Calculated properties

Compound & Space group & Functional & Aggregate shear-wave velocity V$_S$ [km s⁻¹] & θ$_D$ from elastic constants [K] \\
\hline
Mg4Hg2Se2TeS3 & C2 & r²SCAN & 1.881 & 211.3 \\